DFT results

molybdenum in Im-3m, No. 229, (100) cleavage with Pd replacing Mo atoms at the fracture plane, 2.52 Pd atoms/nm² (1 per 4 primitive surface cells), charge-neutral supercell, cleaved between atomic layers 1.58 Å apart
functional: RPBE on rescaled r²SCAN geometries
remark: the same calculation in r2SCAN missed its lab check; may be of another magnetic state
change in relaxed work of separation per Pd atom (bulk-to-surface segregation energy, negative if embrittling): -2.33 eV
relative change in relaxed cleavage energy compared with the pristine crystal: -15.5 %